DFT results

Ga13O2N11 [I-4m2]; DFT (PBEsol); compression modulus 168 GPa
tetragonal MoZnAl2 [I4/mmm]; r2SCAN meta-GGA; compression modulus 154 GPa
orthorhombic Cr4Al3B4 [Immm]; r2SCAN meta-GGA; compression modulus 202 GPa
monoclinic Na2Sn2S3 [Cm]; r²SCAN+rVV10; compression modulus 25 GPa
NaBiSe2 [Fd-3m]; r²SCAN+rVV10; compression modulus 42 GPa
orthorhombic MgRhIrS4 [Imma]; r2SCAN meta-GGA; compression modulus 112 GPa
monoclinic SnV6O8F6 [C2/m]; r2SCAN meta-GGA; compression modulus 115 GPa
tetragonal CsCdSb [P4/nmm]; r2SCAN meta-GGA; compression modulus 19 GPa
tetragonal W2FeB2 [P4/mbm]; r2SCAN meta-GGA; compression modulus 318 GPa
tetragonal AcMgCdAl2 [P42/mmc]; DFT (PBEsol); compression modulus 60 GPa
tetragonal Sc2TeO6 [P42/mnm]; r2SCAN meta-GGA; compression modulus 189 GPa
triclinic Cs5Tl3Ni8Cr12O48 [P1]; r²SCAN+U; compression modulus 57 GPa